Calculations on PbFe3Ge2 (space group #187) with HSE06 yield a density of states within about 0.2 eV of the Fermi level of 0.309 states/eV per atom, a spin polarisation near the Fermi level of 8.65 % and a largest spin moment on one atom of 3.029 μB.
With WC, we obtain for MoTiN (space group #129) (in the unit cell of HfMoN) a density of states within about 0.2 eV of the Fermi level of 0.646 states/eV per atom.
Calculations on Hf3CN2 (space group I4/mmm) (on the lattice of Ti3CN2) with LAK yield a density of states within about 0.2 eV of the Fermi level of 0.184 states/eV per atom.
Calculations on Ir2Mg2P (space group #127) with LDA yield a density of states within about 0.2 eV of the Fermi level of 0.561 states/eV per atom.
With AM05, we obtain for Ag2TeS (space group #36) a density of states within about 0.2 eV of the Fermi level of 0.151 states/eV per atom.
Calculations on Ga2CoNb (space group #123) with HSE06 yield a density of states within about 0.2 eV of the Fermi level of 0.304 states/eV per atom, a spin polarisation near the Fermi level of -35.29 %, a shear modulus (Hill average) of 81.17 GPa, a Young's modulus (Hill average) of 206.3 GPa, an elastic constant C11 of 258.5 GPa and an elastic constant C12 of 82.04 GPa.
With PBEsol, we obtain for NiAs-type NbS (space group P63/mmc) a density of states within about 0.2 eV of the Fermi level of 0.650 states/eV per atom and a mean Fermi velocity of 5.462 10⁵ m/s.
Calculations on AlHfSe (space group #129) with HSEsol+SOC yield a density of states within about 0.2 eV of the Fermi level of 0.239 states/eV per atom.